DFT results

According to r²SCAN-L, Ru substituting for Ag in α′-Ag3In in Pm-3m (1 in 24) (remark: doubtful) has a substitution energy of 0.90 eV.
According to r2SCAN, a Ca dopant on a Ti site (CaTi) in beta-Ti₃Au in Pm3̄n, No. 223 (site fraction 1/24) has a substitution energy of 2.37 eV.
According to HSE06, a (110)-oriented Sc₂RuCo surface in Fm3̄m, No. 225 (11.0 Å thick layer) has a computed band gap of 0.00 eV.
At the HSE06 level, NaAcPo₂ in R3̄m, No. 166 shows a lattice constant a of 4.851 Å, a lattice constant c of 23.12 Å, a density of 7.061 g/cm³, a mean distance to the nearest neighbour of 3.395 Å and a shortest distance between two atoms of 3.391 Å.
According to SevenNet-l3i5 (machine-learned potential), Ca₂Pd₂TeSeO₁₂ in C2, No. 5 has a bulk modulus of 92 GPa.
According to r²SCAN+rVV10, a (001)-oriented TaNi₄P₂ surface in P4₂/mnm, No. 136 (8.7 Å thick layer) has a density of states within about 0.2 eV of the Fermi level of 0.689 states/eV per atom.
At the rMS-RPBEl level, Sc₄TeSe in Cmcm, No. 63 (remark: doubtful: it includes the strain energy of another functional's geometry) shows an energy of mixing from Sc2Te and Sc2Se in the I4/mmm structure of 21.38 meV/atom.
According to r²SCAN+rVV10, a neutral Te-on-Bi antisite (TeBi) (site 1 of 3) in Ge₂Bi₃SbTe₈ in P1, No. 1 (28-atom supercell, referenced to the pure elements) has a defect formation energy of 1.38 eV.
According to HSE06+D3(BJ), S substituting for Se in BeSe in P-3m1 (1 in 18) has a computed widest gap near the Fermi level of 3.826 eV and a computed gap between filled and empty levels of 3.826 eV. Experimentally, undoped BeSe (F-43m) has a band gap of 4.2 eV.
At the HSE06 level, a (110)-oriented SnSeTe surface in C2/m, No. 12 (15.1 Å thick layer) shows a computed band gap of 0.00 eV.
According to r2SCAN, TaMn₄Cd in F4̄3m, No. 216 has a density of states within about 0.4 eV of the Fermi level of 1.002 states/eV per atom, a spin polarisation near the Fermi level of 2.03 % and a largest spin moment on one atom of 1.995 μB.
According to vdW-DF-C09, LiBi in P4/mmm, No. 123 has an energy of formation of -0.41 eV per atom.
At the HSE06 level, Cd₃Hg₃SeTe₅ in P3m1, No. 156 shows a computed widest gap near the Fermi level of 0.303 eV and a computed gap between filled and empty levels of 0.303 eV.
At the N12-SX level, a Zr dopant on a Hf site (ZrHf) (site 1 of 2) in Hf₂TiN₃ in P2₁/m, No. 11 (doped with 25% zirconium) shows a density of states within about 0.4 eV of the Fermi level of 0.282 states/eV per atom.
According to PBEsol, a Hf dopant on an Y site (HfY) in cubic Laves phase YCo₂ in Fd3̄m, No. 227 (site fraction 1/8) has a substitution energy of -0.42 eV.
According to PET-OMat-S+D3(BJ) (machine-learned potential), Ba6Au3AsP2 in Immm has a volume of 30.4 Å³ per atom.
At the r2SCAN level, a two-dimensional crystal of VCl₃ in P3̄1m, No. 162 (1 monolayer) (remark: doubtful: it includes the strain energy of another functional's geometry) shows an energy of formation of -1.62 eV per atom.
At the r2SCAN level, La₅AgIn₄ in P4/mmm, No. 123 shows an energy of formation of -0.57 eV per atom.
At the WC level, a (110)-oriented MnFe₈ surface in I4/mmm, No. 139 (11.8 Å thick layer) shows a net moment of 2.00 μB per atom.
At the r2SCAN level, a (010)-oriented Ru₂Co₂NiAl₅ surface in Amm2, No. 38 (4.1 Å thick layer) shows a density of states within about 0.2 eV of the Fermi level of 0.675 states/eV per atom, a spin polarisation near the Fermi level of -3.80 % and a largest spin moment on one atom of 1.834 μB.
At the HSE12 level, a (112̄0)-oriented CsAuF₆ surface in R3̄m, No. 166 (8.1 Å thick layer) shows an electron affinity of 5.70 eV.
According to PBEsol, an I dopant on a Se site (ISe) (next to 4 Ca) in BaCa₂MgSe₄ in Cmcm, No. 63 (site fraction 1/16) has a substitution energy of 0.86 eV.
According to r2SCAN, a (100)-oriented RuO₂ surface in P4₂/mnm, No. 136 (11.2 Å thick layer) has a work function of 5.82 eV. Measurements on RuO2 (P42/mnm) find a work function of 4.9 eV.
According to LDA, a P dopant on a Se site (PSe) (site 1 of 4) in 4H-NbSe₂ in P6̄m2, No. 187 (site fraction 1/24) has a density of states within about 0.4 eV of the Fermi level of 0.742 states/eV per atom.